| compound | case | method | remark | result |
|---|---|---|---|---|
| TiN(100) (clean surface) | reaction benzotriazole → C6H4N3* + H* (by N-H scission, with the H going to the surface's N), 1.16 nm² supercell | r²SCAN+rVV10 | - | transition-state Bader charge of the reacting Ti atom 1.88 e; transition-state Bader charge of the reacting H atom 0.48 e |
| pristine C54-TiSi2(001) | reaction HfCp2Cl2 → Hf(C5H5)Cl2* + C5H5* (with further changes of bonds; HfCp2Cl2 = dichlorobis(cyclopentadienyl)hafnium), 1.57 nm² supercell | r²SCAN+rVV10 | other bonds change too; the saddle may be that of another motion; the slab has a lower form | transition-state Bader charge of the reacting Ti atom 1.37 e; transition-state Bader charge of the reacting Hf atom 1.87 e |
| hydroxylated anatase TiO2(001) with 4.7 μ1-OH per nm² | etch step HF(g) → F (on 1 Ti) + H (on 1 O) (HF splitting its H-F bond, starting over Ti and O), 1.28 nm² surface cell | r²SCAN+rVV10 | - | transition-state Bader charge of the reacting Ti atom 2.37 e; transition-state Bader charge of the reacting O atom -1.19 e; transition-state Bader charge of the reacting F atom -0.72 e; transition-state Bader charge of the reacting H atom 0.68 e |